{"formula": "bcc Fe", "sg": "Im-3m", "xc": "PBE", "remark": "doubtful", "VRH-averaged elastic modulus E [GPa]": 216.3, "elastic modulus C12 [GPa]": 146.0, "elastic modulus C44 [GPa]": 97.50, "experiment": "Young's modulus 211.4 GPa (293 K, soft iron), C12 141 GPa (α, bcc, single crystal, 298 K), C44 116 GPa (α (ferrite), single crystal)"}